transition-state theory on r2SCAN+rVV10 with PBEsol's prefactor run on single Pd adatom on the Rh(110) surface (remark: this method missed its lab check on barriers; the slab's magnetism may be an artefact) finished: k_hop,2 per path, second-easiest direction (T = 25 °C) = 1.2e-11 s⁻¹, k_hop,2 per path, second-easiest direction (T = 100 °C) = 5.8e-07 s⁻¹, k_hop,2 per path, second-easiest direction (T = 250 °C) = 0.12 s⁻¹, k_hop,2 per path, second-easiest direction (T = 400 °C) = 110 s⁻¹
transition-state theory on r2SCAN+rVV10 run on single Ni adatom on the Al(110) surface (remark: this method missed its lab check on barriers; the adatom is metastable, as it's lower once it enters or rearranges the surface) finished: k_hop,2 per path, second-easiest direction (T = 25 °C) = 1.1e-14 s⁻¹, k_hop,2 per path, second-easiest direction (T = 100 °C) = 2.2e-09 s⁻¹, k_hop,2 per path, second-easiest direction (T = 250 °C) = 0.0026 s⁻¹, k_hop,2 per path, second-easiest direction (T = 400 °C) = 6.2 s⁻¹
transition-state theory on RPBE run on isolated Ru adatom on Co(0001) covered with 0.25 ML of I (remark: not checked against measurements; the search for paths was incomplete; the added element's arrangement is assumed; the prefactor is assumed, and may be tenfold off) finished: k_hop,2 per path, second-easiest direction (T = 25 °C) = 760000 s⁻¹, k_hop,2 per path, second-easiest direction (T = 100 °C) = 1.6e+07 s⁻¹, k_hop,2 per path, second-easiest direction (T = 250 °C) = 5.4e+08 s⁻¹, k_hop,2 per path, second-easiest direction (T = 400 °C) = 3.8e+09 s⁻¹
transition-state theory on r2SCAN+rVV10 with PBEsol's prefactor run on single Ta adatom on the Ir(110) surface (remark: this method missed its lab check on barriers; the program warned about an electronic state; the slab's magnetism may be an artefact) finished: k_hop,2 per path, second-easiest direction (T = 25 °C) = 8.1e-26 s⁻¹, k_hop,2 per path, second-easiest direction (T = 100 °C) = 2.5e-18 s⁻¹, k_hop,2 per path, second-easiest direction (T = 250 °C) = 8.6e-10 s⁻¹, k_hop,2 per path, second-easiest direction (T = 400 °C) = 4.7e-05 s⁻¹
transition-state theory on rev-vdW-DF2 with r2SCAN+rVV10's prefactor run on a single In adatom on Si(100)-(2×1), with one H on each dimer atom (remark: the same calculation in r2SCAN+rVV10 missed its lab check on barriers) finished: k_hop,2 per path, second-easiest direction (T = 25 °C) = 1e+06 s⁻¹, k_hop,2 per path, second-easiest direction (T = 100 °C) = 1.5e+07 s⁻¹, k_hop,2 per path, second-easiest direction (T = 250 °C) = 3.2e+08 s⁻¹, k_hop,2 per path, second-easiest direction (T = 400 °C) = 1.8e+09 s⁻¹
transition-state theory on PBEsol with r2SCAN+rVV10's prefactor run on a single Ag adatom on bare InP(110) (remark: the same calculation in r2SCAN+rVV10 missed its lab check on barriers) finished: k_hop,2 per path, second-easiest direction (T = 25 °C) = 0.0077 s⁻¹, k_hop,2 per path, second-easiest direction (T = 100 °C) = 5.6 s⁻¹, k_hop,2 per path, second-easiest direction (T = 250 °C) = 10000 s⁻¹, k_hop,2 per path, second-easiest direction (T = 400 °C) = 660000 s⁻¹
transition-state theory on r2SCAN+rVV10 run on a single Ge adatom on bare GaN(10-10) (remark: this method missed its lab check on barriers; a lower site may have been missed; the adatom is metastable, as it's lower once it enters or rearranges the surface; relaxed in another spin state, of nearly the same energy; the program warned about an electronic state; assumes that the spin changes freely along the path; the prefactor is assumed, and may be tenfold off) finished: k_hop,2 per path, second-easiest direction (T = 25 °C) = 1.7e-15 s⁻¹, k_hop,2 per path, second-easiest direction (T = 100 °C) = 5.3e-10 s⁻¹, k_hop,2 per path, second-easiest direction (T = 250 °C) = 0.0010 s⁻¹, k_hop,2 per path, second-easiest direction (T = 400 °C) = 3.1 s⁻¹
transition-state theory on PBEsol run on a single V adatom on Ru(10-10) (remark: the same calculation in r2SCAN+rVV10 missed its lab check on barriers) finished: k_hop,2 per path, second-easiest direction (T = 25 °C) = 0.0028 s⁻¹, k_hop,2 per path, second-easiest direction (T = 100 °C) = 2.6 s⁻¹, k_hop,2 per path, second-easiest direction (T = 250 °C) = 6500 s⁻¹, k_hop,2 per path, second-easiest direction (T = 400 °C) = 490000 s⁻¹
transition-state theory on r2SCAN+rVV10 run on single Al adatom on the W(100) surface (remark: this method missed its lab check on barriers; the slab's magnetism may be an artefact) finished: k_hop,2 per path, second-easiest direction (T = 25 °C) = 2.3e-17 s⁻¹, k_hop,2 per path, second-easiest direction (T = 100 °C) = 2e-11 s⁻¹, k_hop,2 per path, second-easiest direction (T = 250 °C) = 0.00012 s⁻¹, k_hop,2 per path, second-easiest direction (T = 400 °C) = 0.66 s⁻¹
transition-state theory on rev-vdW-DF2 with r2SCAN+rVV10's prefactor run on individual gallium atom on otherwise adsorbate-free NiSi(010) (Pnma indexing, smallest lattice constant b) (remark: the same calculation in r2SCAN+rVV10 missed its lab check on barriers; probably depends on the cell's size; the thin slab distorts; the surface is metastable, as it has a lower form) finished: k_hop,2 per path, second-easiest direction (T = 25 °C) = 0.42 s⁻¹, k_hop,2 per path, second-easiest direction (T = 100 °C) = 180 s⁻¹, k_hop,2 per path, second-easiest direction (T = 250 °C) = 190000 s⁻¹, k_hop,2 per path, second-easiest direction (T = 400 °C) = 9e+06 s⁻¹
transition-state theory on RPBE with r2SCAN+rVV10's prefactor run on single Ge adatom on the Cu(110) surface (remark: the same calculation in r2SCAN+rVV10 missed its lab check on barriers) finished: k_hop,2 per path, second-easiest direction (T = 25 °C) = 2.6e-08 s⁻¹, k_hop,2 per path, second-easiest direction (T = 100 °C) = 0.00028 s⁻¹, k_hop,2 per path, second-easiest direction (T = 250 °C) = 11 s⁻¹, k_hop,2 per path, second-easiest direction (T = 400 °C) = 3700 s⁻¹
transition-state theory on PBEsol with r2SCAN+rVV10's prefactor run on isolated N adatom on clean anatase TiO2(101) (remark: the same calculation in r2SCAN+rVV10 missed its lab check on barriers) finished: k_hop,2 per path, second-easiest direction (T = 25 °C) = 1.2e-32 s⁻¹, k_hop,2 per path, second-easiest direction (T = 100 °C) = 1.5e-23 s⁻¹, k_hop,2 per path, second-easiest direction (T = 250 °C) = 3.6e-13 s⁻¹, k_hop,2 per path, second-easiest direction (T = 400 °C) = 2.1e-07 s⁻¹